* pyrochlore scandium digermanate: r²SCAN+rVV10 volume per atom 10.0 Å3/atom
* copper magnesium indium telluride (CuMgInTe3) (No. 81): HSE06 hybrid DFT computed minimum direct band gap 1.38 eV, computed energy gap including spin-orbit interaction 1.15 eV
* MnPtO4 (P21/c): r2SCAN meta-GGA modulus of rigidity (G) 120 GPa, modulus of elasticity in tension 308 GPa
* LaNi4Rh (Cmmm): r2SCAN meta-GGA heat of formation -0.29 eV per atom
* bismuth indium telluride (BiIn3Te2) (No. 139), (110)-oriented surface: the study of adsorption in HSE06 (starting from r²SCAN+rVV10's structures) CO adsorption energy (HSE06) 0.00 eV
* zirconium nickel germanide (ZrNiGe2) (No. 55), (111)-oriented surface, no spin: r2SCAN meta-GGA surface energy 1.51 J/m^2
* Sr3B2S6 (C2/c): r2SCAN meta-GGA modulus of rigidity (G) 22 GPa, modulus of elasticity in tension 56 GPa
* BaAu2SiSe4 (No. 23): r²SCAN+rVV10 ρ 6.74 g cm⁻³, formation energy with respect to competing phases 26 meV atom⁻¹, crystal binding energy relative to isolated atoms 4.03 eV per atom
* LiTmTe2 (P-3m1), (0001) surface, another cut: r²SCAN+rVV10 (remark: may be polar) surface energy 0.94 J/m^2
* cubic ZrO2 (Fm-3m): r²SCAN+rVV10 heat of formation -3.77 eV per atom; vs expt.: ZrO2 (phase not stated): formation enthalpy = -259 kcal/mol (298 K)
* FeAs3O6 (No. 36): r²SCAN+U computed minimum direct band gap 2.44 eV, computed energy gap including spin-orbit interaction 2.19 eV
* Rb4B9S9 (No. 2): r2SCAN meta-GGA heat of formation -0.88 eV per atom
* yttrium copper antimonide (YCu2Sb2) (No. 63), (170)-oriented surface: r2SCAN meta-GGA surface energy 0.81 J/m^2
* silver magnesium bromide (Ag2MgBr4) (No. 121): G0W0 from r²SCAN (with r²SCAN's spin-orbit coupling added) computed lowest direct G₀W₀ quasiparticle gap including SOC 4.24 eV, lowest direct bandgap relative to the fundamental bandgap (one-shot GW with spin-orbit interaction) 0.00 eV
* gallium tin sulfide (Ga4SnS4) (No. 205), (210)-oriented surface: r2SCAN meta-GGA surface energy 0.69 J/m^2
* SbSe2 (No. 12): r²SCAN+D4 ρ 5.58 g cm⁻³, formation energy with respect to competing phases -1 meV atom⁻¹